[DD-PBE0 on HSE06 geometries] monoclinic hafnium dioxide (No. 14), Ir interstitial defect, charge +2, spin 1/2, about Ci symmetry, nucleus: Ir with 4 O at 2.01 to 2.03 Å and 2 Hf at 2.58 Å, part of the defect and with the most spin: net spin within the atom's Voronoi cell = 0.772 electrons
[DD-PBE0 on HSE06 geometries] 4H-silicon carbide, Nb atom occupying a Si lattice site, 4H polytype, charge -1, spin 1, on the quasi-cubic site of Si, about C3v symmetry, nucleus: Nb with 5 C at 2.08 to 2.78 Å, part of the defect and with the most spin: net spin within the atom's Voronoi cell = 1.231 electrons